First-principles data

| Formula | Method | Remark | Result |
|---|---|---|---|
| NbTc in contact with a-Al2O3 | r2SCAN meta-GGA | a learned potential made the glass; this method failed a lab check: effective work function on HfO₂ | effective work function 4.022 eV |
| crystalline Hf3Nb on amorphous ZrO2 with 7 O/nm² between them | r2SCAN meta-GGA | a learned potential made the glass; this method failed its lab check | effective work function 3.501 eV |
| crystalline IrZn in contact with a-ZrO2, interfacial oxygen 7 nm⁻² | r2SCAN meta-GGA | a learned potential made the glass; this method failed its lab check | effective work function 5.330 eV |
| Sn3V in contact with a-ZrO2 | r2SCAN meta-GGA | a learned potential made the glass; this method failed a lab check: effective work function on HfO₂ | effective work function 4.242 eV |
| largely disordered PbSr in contact with a-ZrO2, interfacial oxygen 7 nm⁻² | r2SCAN meta-GGA | a learned potential made the glass; this method failed its lab check | effective work function 4.179 eV |
| GaY in contact with a-HfO2 | r2SCAN meta-GGA | a learned potential made the glass; this method failed a lab check: effective work function on HfO₂ | effective work function 3.343 eV |
| crystalline W3Lu on amorphous Al2O3 | r2SCAN meta-GGA | a learned potential made the glass; this method failed its lab check | effective work function 4.044 eV |
| In3Zn in contact with a-Al2O3 | r2SCAN meta-GGA | a learned potential made the glass; this method failed a lab check: effective work function on HfO₂ | effective work function 3.972 eV |
| InPt in contact with a-Al2O3 | r2SCAN meta-GGA | a learned potential made the glass; this method failed a lab check: effective work function on HfO₂ | effective work function 4.261 eV |
| TiV in contact with a-Al2O3 | r2SCAN meta-GGA | a learned potential made the glass; this method failed a lab check: effective work function on HfO₂ | effective work function 3.684 eV |
| Ti3Co in contact with a-HfO2 | r2SCAN meta-GGA | a learned potential made the glass; this method failed a lab check: effective work function on HfO₂ | effective work function 3.535 eV |
| crystalline HfTaN2 in contact with a-ZrO2, interfacial oxygen 2 nm⁻² | r2SCAN meta-GGA | a learned potential made the glass; this method failed its lab check | effective work function 3.703 eV |
| Tl3Y in contact with a-SiO2 | r2SCAN meta-GGA | a learned potential made the glass | effective work function 3.739 eV; work function of the parted electrode 3.587 eV; unrelaxed work of separation 0.504 J/m² |
| FeW in contact with a-SiO2 | r2SCAN meta-GGA | a learned potential made the glass | effective work function 4.224 eV; work function of the parted electrode 4.344 eV; unrelaxed work of separation 1.393 J/m² |
| Ta3Zr in contact with a-HfO2 | r2SCAN meta-GGA | a learned potential made the glass; this method failed a lab check: effective work function on HfO₂ | effective work function 3.549 eV |
| GaIn in contact with a-SiO2 | r2SCAN meta-GGA | a learned potential made the glass | effective work function 4.061 eV; work function of the parted electrode 4.012 eV; unrelaxed work of separation 0.126 J/m² |
| CdMo in contact with a-ZrO2 | r2SCAN meta-GGA | a learned potential made the glass; this method failed a lab check: effective work function on HfO₂ | effective work function 3.843 eV |
| largely disordered CaOs in contact with a-HfO2 | r2SCAN meta-GGA | a learned potential made the glass; this method failed its lab check | effective work function 3.436 eV |
| Nb3Ir in contact with a-HfO2 | r2SCAN meta-GGA | a learned potential made the glass; this method failed a lab check: effective work function on HfO₂ | effective work function 3.784 eV |
| crystalline HfNbN2 in contact with a-HfO2, interfacial oxygen 7 nm⁻² | r2SCAN meta-GGA | a learned potential made the glass; this method failed its lab check | effective work function 4.677 eV |
| crystalline Nb3HfN4 in contact with a-HfO2 | r2SCAN meta-GGA | a learned potential made the glass; this method failed its lab check | effective work function 3.516 eV |
| largely disordered LuTi on amorphous Al2O3 with 7 O/nm² between them | r2SCAN meta-GGA | a learned potential made the glass; this method failed its lab check | effective work function 3.194 eV |
| crystalline HfMoC2 in contact with a-HfSiO4, interfacial oxygen 2 nm⁻² | r2SCAN meta-GGA | a learned potential made the glass; this method failed its lab check | effective work function 5.481 eV |
| largely disordered NiTa in contact with a-HfO2, interfacial oxygen 2 nm⁻² | r2SCAN meta-GGA | a learned potential made the glass; this method failed its lab check | effective work function 4.119 eV |